Calculated properties

Q: What does DFT-r2SCAN give for a nitrogen interstitial (Nᵢ) in cubic Sn₂Ni₂₀GeB₆ (#225)?
A: The N–host binding energy for a single guest atom is -1.70 eV, the excess volume of the cell with one added N atom over the pristine cell is 9.1 Å^3 and the Δμ_tot of the cell upon incorporation of a single N atom is 0.00 μ_B.